First-principles data

A neutral gallium-on-selenium antisite (site 6 of 7) in ordered Ga0.875Al0.125Se0.875S0.125 (P3m1) (48-atom simulation cell) was studied in r²SCAN+D3(BJ), where its average outward breathing displacement of the defect's nearest neighbours equals 0.283 Å and its maximum displacement of a host atom from its unrelaxed position equals 0.611 Å.

Within r2SCAN, a neutral Ga vacancy in TaNiGa (F-43m) (24-atom cell) is found to have an average outward breathing displacement of the defect's nearest neighbours of 0.016 Å and a maximum displacement of a host atom from its unrelaxed position of 0.018 Å.

Within PBEsol, a neutral gold-on-copper antisite in AuCu2Sn3 (P6_3/mmc) (36-atom simulation cell) is found to have an average outward breathing displacement of the defect's nearest neighbours of 0.087 Å and a maximum displacement of a host atom from its unrelaxed position of 0.097 Å.

Within r2SCAN, a neutral silicon monovacancy in Hf4CuSi (P4/mcc) (24-atom simulation cell) is found to have an average outward breathing displacement of the defect's nearest neighbours of 0.006 Å and a maximum displacement of a host atom from its unrelaxed position of 0.048 Å.

A neutral S vacancy (site 2 of 8) in Hg3Zn5S8 (Pm) (32-atom cell) was studied in r2SCAN, where its average outward breathing displacement of the defect's nearest neighbours equals -0.321 Å and its maximum displacement of a host atom from its unrelaxed position equals 0.682 Å.

Within r2SCAN, a neutral arsenic monovacancy in Mg2Pd3As2 (C2/m) (28-atom simulation cell) is found to have an average outward breathing displacement of the defect's nearest neighbours of -0.075 Å and a maximum displacement of a host atom from its unrelaxed position of 0.402 Å.

A neutral titanium monovacancy (site 2 of 2) in Ti4Pd5Zn (P4/mmm) (40-atom simulation cell) was studied in r2SCAN, where its average outward breathing displacement of the defect's nearest neighbours equals -0.054 Å and its maximum displacement of a host atom from its unrelaxed position equals 0.129 Å.

A neutral mercury-on-zinc antisite (next to 4 Te) in ordered Hg0.5Zn0.5Se0.5Te0.5 (P3m1) (32-atom simulation cell) was studied in r2SCAN, where its average outward breathing displacement of the defect's nearest neighbours equals 0.139 Å and its maximum displacement of a host atom from its unrelaxed position equals 0.280 Å.

A neutral oxygen monovacancy (site 1 of 2) in ordered Mg0.25Zn0.75O (Cmcm) (32-atom simulation cell) was studied in r2SCAN, where its average outward breathing displacement of the defect's nearest neighbours equals -0.153 Å and its maximum displacement of a host atom from its unrelaxed position equals 0.257 Å.

A neutral hafnium monovacancy (site 1 of 2) in ordered Hf0.5Zr0.25Ti0.25O2 (Pm) (24-atom simulation cell) was studied in PBEsol, where its average outward breathing displacement of the defect's nearest neighbours equals 0.103 Å and its maximum displacement of a host atom from its unrelaxed position equals 0.248 Å.

Within r2SCAN, a neutral aluminum monovacancy (site 6 of 6) in Al6P2As3Sb (Pmm2) (24-atom simulation cell) is found to have an average outward breathing displacement of the defect's nearest neighbours of -0.322 Å and a maximum displacement of a host atom from its unrelaxed position of 0.487 Å.

Within r²SCAN+rVV10, a neutral tungsten monovacancy (site 1 of 3) in tungsten diselenide (WSe2) (P-6m2) (36-atom simulation cell) is found to have an average outward breathing displacement of the defect's nearest neighbours of 0.007 Å and a maximum displacement of a host atom from its unrelaxed position of 0.067 Å.

Within r2SCAN, a neutral Te vacancy (next to 2 Cd and 2 Hg) in CdHg3Te4 (P-4m2) (32-atom cell) is found to have an average outward breathing displacement of the defect's nearest neighbours of -0.190 Å and a maximum displacement of a host atom from its unrelaxed position of 0.950 Å.

A neutral gallium monovacancy (next to 1 Ga and 1 Pt) in Y3PtGa3 (P-1) (28-atom simulation cell) was studied in r2SCAN, where its average outward breathing displacement of the defect's nearest neighbours equals 0.007 Å and its maximum displacement of a host atom from its unrelaxed position equals 0.129 Å.

A neutral tantalum monovacancy (14-fold site) in Ta3Ru4Cu (Pmmm) (32-atom simulation cell) was studied in r2SCAN, where its average outward breathing displacement of the defect's nearest neighbours equals -0.021 Å and its maximum displacement of a host atom from its unrelaxed position equals 0.131 Å.

Within r2SCAN, a neutral antimony-on-palladium antisite (site 2 of 2) in Pd6InSb (P-6m2) (24-atom simulation cell) is found to have an average outward breathing displacement of the defect's nearest neighbours of 0.035 Å and a maximum displacement of a host atom from its unrelaxed position of 0.304 Å.

A neutral sulfur monovacancy (3-fold site) in ZrSnS2Se2 (Cc) (24-atom simulation cell) was studied in r2SCAN, where its average outward breathing displacement of the defect's nearest neighbours equals 0.161 Å and its maximum displacement of a host atom from its unrelaxed position equals 0.479 Å.

Within r2SCAN, a neutral tantalum-on-aluminum antisite (site 1 of 2) in TaIr5Al4 (P4/mmm) (40-atom simulation cell) is found to have an average outward breathing displacement of the defect's nearest neighbours of 0.044 Å and a maximum displacement of a host atom from its unrelaxed position of 0.089 Å.

Within PBEsol, a neutral scandium monovacancy in ScHfPt6 (P4/mmm) (32-atom simulation cell) is found to have an average outward breathing displacement of the defect's nearest neighbours of -0.029 Å and a maximum displacement of a host atom from its unrelaxed position of 0.029 Å.

Within r2SCAN, a neutral copper monovacancy in Ca2MgCu2 (P-3m1) (30-atom simulation cell) is found to have an average outward breathing displacement of the defect's nearest neighbours of 0.058 Å and a maximum displacement of a host atom from its unrelaxed position of 0.404 Å.

Within r2SCAN, a neutral Sr vacancy (14-fold site) in Ba2Sr3In5Sn (P-6m2) (33-atom cell) is found to have an average outward breathing displacement of the defect's nearest neighbours of -0.112 Å and a maximum displacement of a host atom from its unrelaxed position of 0.668 Å.

Within r2SCAN, a neutral yttrium monovacancy in YRh3P (I4mm) (25-atom simulation cell) is found to have an average outward breathing displacement of the defect's nearest neighbours of -0.020 Å and a maximum displacement of a host atom from its unrelaxed position of 0.188 Å.

A neutral Ta vacancy in Hf2TaNbC4 (R-3m) (32-atom cell) was studied in r2SCAN, where its average outward breathing displacement of the defect's nearest neighbours equals 0.083 Å and its maximum displacement of a host atom from its unrelaxed position equals 0.085 Å.

Within HSE06, a neutral aluminum monovacancy (site 1 of 2) in ScAl5N6 (P31m) (36-atom simulation cell) is found to have an average outward breathing displacement of the defect's nearest neighbours of 0.247 Å and a maximum displacement of a host atom from its unrelaxed position of 0.294 Å.